Simulation summary

- breaking of the Si-N bond in a cluster model of SiCN, Si(CH$_3$)(OH)$_2$-NHSiH$_3$, by H$_3$PO$_4$ with H$_3$O⁺ participation in the aqueous phase, 3 additional explicit water molecules, 1 M preassociated etchant, associative pathway: ωB97M-V/C-PCM//B3LYP-D4 (remark: this method missed its lab check; ωB97M-V's Si-N barriers are far below those from measured etch rates) Gibbs free energy barrier at 25 °C (largest rise from the reactants or any preceding minimum) 48.3 kJ mol⁻¹, log10(k$_{Eyring}$/s⁻¹) per bond at 25 °C with 1 mol/L pre-associated etchant 4.3
- splitting of the B(OH)$_2$-OSi(OH)$_3$ cluster (borosilicate glass model) at its B-O linkage by H$_3$PO$_4$ with H$_3$O⁺ participation in aqueous medium, 3 additional explicit water molecules, 1 M preassociated etchant, associative pathway: r²SCAN-D4/SMD//B3LYP-D4 (remark: this method missed its lab check) Gibbs free energy barrier at 25 °C (largest rise from the reactants or any preceding minimum) 57.7 kJ mol⁻¹, log10(k$_{Eyring}$/s⁻¹) per bond at 25 °C with 1 mol/L pre-associated etchant 2.7